DFT results

[r2SCAN meta-GGA] a-InGaZnO (In:Ga:Zn = 2:3:1), Ga atom (with a share of the trapped electrons; neighbours O at 1.88, 1.91 and 1.96 Å; nearest metal In at 2.65 Å; 3.05 Å from the defect) at interstitial H (charge -1; as a hydroxyl; nearest metals Ga at 2.4 Å, Zn at 2.6 Å, In at 2.8 Å, Ga at 3.0 Å and Ga at 3.1 Å) (remark: a learned potential made the glass; metals trap two of the electrons, and in HSE06 such forms are almost never as stable as charge +1; includes a lasting rearrangement of the glass): excess s-electron population in the atomic sphere over that of the same atom in the absence of the defect = 0.09
[optB88-vdW//rev-vdW-DF2] reaction NiCp(NO)* → Ni(NO)* + (Cp)* on Si-terminated NiSi2(111) precovered with 5.2 I per nm², 1.15 nm² cell (remark: the same calculation in rev-vdW-DF2 missed its lab check on clean surfaces' barriers; an adsorbed state may be short-lived): E_a from the adsorbed reactant = 0.77 eV
[r2SCAN ΔSCF on r2SCAN+rVV10 geometries] bare InP (110) substrate, surface P atom (bonded to H and 3 In; 0.4 Å below the adsorbate-free surface's top heavy atom) beside the adsorbed product of the step H2S → SH* + H* (H2S dissociates at a bond to H), coverage 0.68 per nm² (remark: its lab check passed, but had no case like this; the product may have lower forms): binding energy E_b of the phosphorus 2p3/2 level with respect to the vacuum level of the surface without adsorbates (calibrated to one measured line) = 134.05 eV, P 2p3/2 chemical shift referenced to the substrate's own P 2p3/2 line = 0.73 eV, initial-state contribution to the substrate-referenced phosphorus 2p3/2 binding-energy shift = 0.26 eV, final-state component of the P 2p3/2 CLS (referenced to the substrate line) = 0.47 eV
[HSE06 on r2SCAN+rVV10 geometries] gallium-doped zinc blende ZnO, 12.5% of cation sites, with vacancy compensation on 6.25% of cation sites, stress-free, one quasi-random Zn39Ga6O48 cell (remark: not checked against measurements): total energy relative to the wurtzite structure = 30.9 meV per formula unit
[r2SCAN meta-GGA] a-InGaZnO (In:Ga:Zn = 10:1:1), O atom (bonded to 3 In; 3.32 Å from the defect) at an O vacancy (charge +2; the missing O was bonded to 2 In and 2 Zn; nearest metals Zn at 2.2 Å, In at 2.3 Å, In at 2.5 Å, Zn at 2.5 Å and In at 3.4 Å) (remark: such values missed their lab check; a learned potential made the glass): C_Q (e²qQ/h) of ¹⁷O = 4.67 MHz, asymmetry parameter of the nuclear quadrupole interaction = 0.05
[r2SCAN meta-GGA] amorphous gallium zinc oxide with an atomic Ga:Zn ratio of 1:1, O atom (bonded to 1 Ga and 3 Zn; 3.14 Å from the defect) at an O vacancy holding two H (charge +2; as one H on metal and a hydroxyl; the missing O was bonded to 2 Ga and 1 Zn; nearest metals Ga at 1.8 Å, Zn at 2.2 Å, Ga at 2.9 Å, Zn at 3.1 Å and Ga at 3.2 Å) (remark: such values missed their lab check; a learned potential made the glass; the sign means little, as η is near 1): C_Q (e²qQ/h) of ¹⁷O = 1.93 MHz, asymmetry parameter of the nuclear quadrupole interaction = 0.90
[LAK with a full core hole on r2SCAN geometries] amorphous indium gallium oxide with an atomic In:Ga ratio of 3:1, O atom (neighbours In at 2.06 Å (which has 5 O), In at 2.09 Å (4 O), In at 2.14 Å (6 O); 3.53 Å from the defect) at an O vacancy (charge +2; the missing O was bonded to 3 In; nearest metals In at 2.5 Å, In at 2.6 Å, In at 2.9 Å, Ga at 3.1 Å and In at 3.2 Å), 1 eV broadening, energy scale calibrated to ZnO's measured peak (remark: such values missed their lab check; a learned potential made the glass; includes a lasting rearrangement of the glass): E_onset (O K-edge, σ = 0.25 Mb) = 530.99 eV, center of mass of the O K-edge XAS spectrum between 528 and 548 eV = 538.25 eV, E_peak (O K-edge XAS, peak 1 of 5) = 532.5 eV, position of the 2nd of 5 oxygen K-edge absorption peaks = 536.3 eV, O K-edge photoabsorption peak location (no. 3 of 5) = 540.8 eV, 4th peak energy in O K-XANES (of 5 peaks) = 544.3 eV
[rev-vdW-DF2] bare RuAl(110), ordered monolayer of the phosphonic acid C18H39O3P (R-PO(OH)2 → RPO3H* + ½ H2, R = octadecyl), 3.19 molecules per nm², 2 per cell (remark: this kind of calculation missed its lab check; r2SCAN+rVV10's magnetism here may be an artefact; such tilts were far too large): average tail tilt angle from the surface normal = 57 °
[PBEsol on r2SCAN geometries] ZrN (Fm3̄m, cubic), Cdᵢ defect (remark: not checked against measurements; it pushes an atom of N off its site): Cd defect formation energy (reference: elemental bulk Cd) = 11.55 eV
[rev-vdW-DF2] cyclo[C(CH₂CH₃)(SiI₃)CHCHCHCH]* → (EtCp)* + SiI₃* on the Ni/Si-terminated NiSi(010) surface (axes b < a < c) (remark: not checked against measurements; an adsorbate has partly split): energy change of the surface reaction, each species adsorbed on its own = -1.73 eV
[optB88-vdW//rev-vdW-DF2] HCHO* → CH₂* + O* on Co/Si-terminated CoSi₂(110) (remark: the same calculation in rev-vdW-DF2 missed its lab check): E_a from the adsorbed reactant = 0.70 eV, apparent activation barrier, referenced to the gas-phase reactant = -1.32 eV
[optB86b-vdW on r2SCAN geometries] MoC (P6̄m2, hexagonal), migration of the germanium interstitial (remark: not checked against measurements): E_m in the (001) plane = 1.64 eV, upper bound on the barrier to 3D long-range migration, E_m = 4.67 eV, solution energy at the highest saddle point, relative to bulk Ge = 8.60 eV, relative energy of the true interstitial configuration, referenced to the most stable configuration with the atom on a host site = 0.87 eV, interstitial migration energy E_m along a path that never takes a substitutional site = 3.77 eV